First-principles data

clean (110) surface of InP following HCl adsorption to a coverage of 6.1 molecules/nm², periodic surface cell, 1.47 nm² in area by r2SCAN+rVV10 (remark: a rebuilt layer, which a real surface needn't reach) → average Bader charge on added Cl atoms coordinated to 1 In -0.63 e, average Cl–In distance for added Cl with 1 bonded In neighbours 2.382 Å
hydroxylated monoclinic HfO₂ (001) surface with 7.6 bridging OH/nm², after uptake of 7.6 HF/nm², periodic surface cell, 1.05 nm² in area by r2SCAN+rVV10 (remark: a rebuilt layer, which a real surface needn't reach) → average Bader charge on added H atoms coordinated to 1 O 0.63 e, average H–O distance for added H with 1 bonded O neighbours 0.976 Å
Si(100) 2×1 with both atoms of every dimer bearing one H, after 5.1 HCl per nm² have adsorbed, periodic surface cell, 1.18 nm² in area by r2SCAN+rVV10 (remark: a rebuilt layer, which a real surface needn't reach) → average Bader charge on added Cl atoms coordinated to 1 Si -0.76 e, average Cl–Si distance for added Cl with 1 bonded Si neighbours 2.049 Å
fluorinated monoclinic ZrO₂(001) with 7.5 bridging F/nm², after adsorption of 5.6 HF/nm², periodic surface cell, 1.07 nm² in area by r2SCAN+rVV10 (remark: a rebuilt layer, which a real surface needn't reach) → average Bader charge on added H atoms coordinated to 1 O 0.65 e, average H–O distance for added H with 1 bonded O neighbours 0.973 Å